Simulation summary

(101) surface of α-cristobalite SiO2 with a single-silanol density of 4.9 nm⁻², O atom (in C9H17HfN2O3; bonded to O and C; accepting an H bond from O) of the adsorbed product of the step O-Hf(C5H5)(NMe2)2* + O3 → O-Hf(C5H5)(NMe2)(NMeCH2-OOOH)* (earlier: HfCp(NMe2)3 binds at O-H and loses NMe2 as HNMe2), coverage 0.61 per nm² by r2SCAN+rVV10 (remark: the product may have lower forms) → bond length O-O 1.43 Å, bond length O-C 1.47 Å, hydrogen-bond length from H to its acceptor (accepted from O) 1.87 Å, height above the adsorbate-free surface's top heavy atom 1.6 Å